{"formula": "Li3Be2As2Cl", "sg": "I4/mmm", "xc": "r²SCAN", "net magnetic moment [μB per atom]": 0.00}
{"formula": "NiO5RhSc", "sg": "P21/c", "xc": "r2SCAN+U", "largest atomic moment [μB]": 1.02, "magnetisation [T]": 0.00, "size of the spin polarisation at Fermi level [%]": 100}
{"formula": "AgAsCu2O4", "sg": "P-1", "xc": "r2SCAN+rVV10", "volume [Å³ per atom]": 12.6}
{"formula": "B2Co4FeSi", "sg": "I4/mcm", "case": "(0 0 1) slab", "xc": "r²SCAN", "surface energy [J/m²]": 2.18}